Crystal & Case & Functional & Remark & Common logarithm of the transition-state theory (TST) rate per bond per second in 1 molar etchant at 80 °C \\
\hline
wet-etch cleavage of the Hf–O bond of Hf(OH)$_3$–OZr(OH)$_3$ (doped/mixed HfO$_2$ cluster model) by OH⁻(aq) & hydrolytic pathway, 1 M etchant, 3 added explicit waters & PBE0-D3(BJ)/SMD//B3LYP-D4 & this method missed its lab check; the change with temperature is unreliable; the metal has fewer neighbors than in many solids, so may react far more easily than its film; the metal may hold too few waters; ωB97M-V's barriers on metals are below measured ones; forms with a further bridge, which can be much lower, were left out & 4.6 \\